r2SCAN predicts that Al1 F6 Li1 Yb1 [P-31c] has a V/N of 11.9 Å^3/atom.

r2SCAN gives YTi2O5 [Pmmn] a V/N of 12.7 Å^3/atom.